Crystal  Symmetry  Theory  Remark  Energy of mixing from TaC and TaO in the Fm-3m structure [meV/atom]
tetragonal Ta2CO  #123  M06-SX  doubtful: it includes the strain energy of another functional's geometry  -79.43